According to r2SCAN (our DFT code, on a learned potential's structure, transmission mesh ang: 130), a Σ11(113) grain boundary in Cu with its roomy atom taken out and S for its tight atom, in a 2-fold cell has a specific resistance of 0.885 fΩ m².

According to the mean of r2SCAN and BEEF-vdW, chemisorbed O on 1 ML of Ni on Cu-covered Co(0001) strained by +2% has a O adsorption energy at 1/4 ML of -2.73 eV, a O adsorption energy from 1/4 to 1/2 ML of -1.69 eV and an energy of swapping the top two layers under oxygen of 0.28 eV/atom.

According to the mean of r2SCAN and BEEF-vdW, oxygen on Ta(110) has a O adsorption energy at 1/4 ML of -5.02 eV, a O adsorption energy from 1/4 to 1/2 ML of -4.86 eV, a O adsorption energy from 1/2 to 1 ML of -4.05 eV, a change in work function at 1/4 ML of -0.35 eV, a upright O vibration at 1/4 ML of 477 cm⁻¹ and an energy of swapping the top two layers under oxygen of 0.00 eV/atom.

At the DFT-r2SCAN level, Rh Σ11(113) with P_Rh at the tight GB site shows a segregation energy per defect of -0.89 eV, a boundary energy of -0.69 J/m², an excess volume of 1.12 Å and a specific resistance of 0.585 fΩ m².

According to DFT-r2SCAN, a Σ3(111) GB in Ir with S segregated to the large-volume substitutional site in a 3-fold supercell has a segregation energy per defect of -0.42 eV and an excess volume of 0.800 Å.

At the r2SCAN (CP2K, relaxed) level, the Si diffusion step along Si⁰–Si³⁺–O in SiO2/Si(110) interface model A (entry 5, d(Si–Si) = 2.39 Å, ∠Si–O–Si = 129°) shows an energy change in the hop of -0.03 eV.

At the r2SCAN (VASP, relaxed) level, Si0.5Ge0.5 contacted by amorphous Ti0.50(Si,Ge)0.50 with phosphorus substituted for germanium at site 6 of the film (adjacent to 5 Ti, 1 Ge and 1 Si, wide sample 4) shows a segregation energy from the bulk of -1.15 eV, a shift of the electron barrier of 0.01 eV and a volume added by the dopant of 0.101 Å³.

At the HSE06 (VASP, on relaxed structures, arrangements: 3) level, F hopping along Si³⁺-O-Si³⁺ at a Si(110)/SiO2 interface, model D (across 13: Si-O-Si 137°) with charge +1 shows an energy change in the hop of 0.270 eV.

At the DFT-r2SCAN level, S substituting for Ge in plane 4 (site 5, 1 Ge and 3 Si neighbors) at the a-Ti0.50(Si,Ge)0.50/Si0.5Ge0.5 interface, wide sample 3 shows a volume added by the dopant of -10.5 Å³, an energy left once the dopant is taken out of 0.00064 eV and a volume change left once the dopant is taken out, in size of 0.16 Å³.

According to DFT-r2SCAN, In for Si in plane 1 (site 1, with 1 Ti and 4 Si as neighbours) at a contact of amorphous Ti0.50Si0.50 on Si, sample 23 has a volume added by the dopant of 4.24 Å³, an energy left once the dopant is taken out of 0.00034 eV and a volume change left once the dopant is taken out, in size of 0.078 Å³.

At the HSE06 (CP2K, on relaxed structures, arrangements: 3) level, Pb hopping along Si²⁺-S(for O)-Si³⁺ at a rough Si(001)/SiO2 interface (across 22: Si-O-Si 150°) shows an energy change in the hop of -0.890 eV.

At the RPA (GPAW) level, oxygen on Re(0001) at +2% strain shows a O adsorption energy at 1/4 ML of -3.93 eV and a O adsorption energy from 1/4 to 1/2 ML of -3.92 eV.

At the BEEF-vdW (Quantum ESPRESSO, free layers: 2, k points: 12, layers: 4) level, an oxygen adlayer on a Pt(ML)/Pt/Zn(0001) stack subjected to +4% strain shows a O adsorption energy at 1/4 ML of -0.87 eV.

According to HSE06 + SOC, P substituting for Si in plane 3 (site 1, 4 Si neighbors) at the a-Co0.50Si0.50/Si interface, sample 2 has a segregation energy from the bulk of -0.98 eV and a shift of the electron barrier of -0.760 eV.

According to r2SCAN (our DFT code, on a learned potential's structure, grain ang: 15, mesh ang: 40, relaxed ang: 10), the W Σ3(112) GB with interstitial H (site 1) and substitutional Si (large-volume site) in a 3× supercell has a segregation energy per defect of -0.3 eV and a boundary energy of 0.58 J/m².

At the DFT-r2SCAN level, a Σ11(113) Mo grain boundary with S segregated to interstitial site 2 shows an excess volume of 0.558 Å and a specific resistance of 1.028 fΩ m².

At the HSE06 + SOC level, S_Si at the a-Ti0.50Si0.50/Si contact (plane 5, site 8, 4 Si neighbours, wide sample 1) shows a segregation energy from the bulk of -0.26 eV and a shift of the electron barrier of -0.356 eV.

At the HSE06 (CP2K, on relaxed structures) level, B migration along the Si⁰–Si²⁺–O path at the Si(001)/SiO2 interface (model B, entry 12, Si–Si bond length 2.34 Å, Si–O–Si bond angle 138°) shows a formation energy relative to the atom in crystalline Si of 2.40 eV.

According to HSE06 + SOC, the Sb dopant occupying Si site 4 in the film of an a-Ti0.50(Si,Ge)0.50-on-Si0.5Ge0.5 contact (coordination 5 Ti + 1 Ge + 1 Si, sample 3) has a segregation energy from the bulk of -0.84 eV and a shift of the electron barrier of 0.094 eV.

According to HSE06 (VASP, on relaxed structures, force limit: 0.015), the Si²⁺–O–Si³⁺ diffusion path of As across interfacial bridge #30 (171° angle at O) in Si(001)/SiO2 with interface roughness and +6.0% applied strain has an energy change in the hop of 0.000 eV.

According to r2SCAN (VASP, relaxed, arrangements: 3, test path: True), the S jump along Si²⁺-O-Si³⁺ at SiO2/Si(110) (interface model C, across site 30, ∠Si-O-Si = 148°) has a migration barrier of 0.35 eV.

At the r2SCAN (our DFT code, on VASP's structure, k points: 3) level, the carbon dopant replacing silicon at film site 12, next to 8 Ti and 1 Si atoms, in sample 18 of an amorphous Ti0.50Si0.50 contact to silicon shows a segregation energy from the bulk of 0.09 eV and a shift of the electron barrier of 0.052 eV.

According to the mean of r2SCAN and BEEF-vdW, oxygen on Pd_ML/Ru(0001) exposed to 10 L O2 at 450 K has an adsorption energy of the last O atoms of -0.77 eV and a mean O adsorption energy of -0.76 eV.

According to kinetic Monte Carlo on the mean of r2SCAN and BEEF-vdW, oxygen on Pt_ML/Ru(0001) exposed to 10 L O2 at 450 K has an oxygen coverage of 0.00 ML.